With DFT-r2SCAN, we obtain for the H interstitial complexed with the F interstitial (H_i–F_i) in Ge-I (at the measured lattice, charge 0, C3v symmetry, local vibrational mode: the 2nd highest of 3, mainly a stretch of Ge-F) (remark: the structure may be metastable in r2SCAN) a harmonic frequency of 442 cm^-1 and a harmonic vibrational frequency (64-site supercell, single k-point) of 439 cm^-1. With r²SCAN with HSE06 band edges, we obtain for substitutional Li on the Al site (Li_Al) in wurtzite AlN [P6_3mc, no. 186] (optimal growth conditions for doping, Li at -0.56 eV and Al at -2.23 eV on a chemical-potential scale where the pure elements are 0) (remark: not checked against measurements) a formation energy (charge +3, Fermi level at VBM) of 4.69 eV, a formation energy (charge +2, Fermi level at VBM) of 4.71 eV, a formation energy (charge -2, Fermi level at VBM) of 7.84 eV and a defect formation energy with EF halfway between the VBM and CBM of 2.25 eV.